Computed values

Within HSE06, Rb2HfI6 in P-3m1 is found to have a computed band gap of 2.94 eV.